First-principles data

compound  symmetry  case  theory  result
CaCu2O3  Pmmn  -1.5% axial strain in the [100] direction  r2SCAN  electronic DOS in a window of about ±0.4 eV centered on the Fermi energy 0.279 states/eV per atom; E(ε) − E(0) 1.327 meV per atom; σ_uniaxial (tensile > 0) -2.111 GPa
Ca2Rh  Pnma  -  HISS  electronic DOS in a window of about ±0.4 eV centered on the Fermi energy 0.381 states/eV per atom; ΔE relative to Fm-3m -64.31 meV per atom